When RuCl₄ + O₂ + NH₃ thermal ALD of Ru on an Ru(0001) substrate, reactants dosed in the order listed (doses: 10 Pa for 2 s then 100 Pa for 10 s then 100 Pa for 10 s, with 5 s purges) is calculated with a mean-field microkinetic model on optB88-vdW//rev-vdW-DF2 (worse than guessing on published processes) (remark: this model missed its lab check; unlimited, CVD-like growth from an endless supply of gas, with solid RuO2 favoured), the net growth per cycle (GPC) of Ru at 400 °C is 10 atoms/nm².

When thermal ALD of RuSi on Ru/Si-terminated CsCl-type RuSi(110) from Ru(C6H6)(chd), then SiH2I2 (doses: 10 Pa for 2 s then 100 Pa for 10 s, with 5 s purges, chd: 1,3-cyclohexadiene) is calculated with a mean-field microkinetic model on r²SCAN+rVV10//rev-vdW-DF2 (worse than guessing on published processes) (remark: this model missed its lab check; growth from the precursor alone may be false; the model has no sink for the precursor's carbon, so any that stays limits growth; some by-products' volatility is assumed; no growth of RuSi, with solid SiC favoured; that may be false, as this functional puts deposition too far uphill; not yet steady), the net growth per cycle (GPC) of Ru at 300 °C is 0.00 atoms/nm² and the net growth per cycle (GPC) of Si at 300 °C is 0.00 atoms/nm².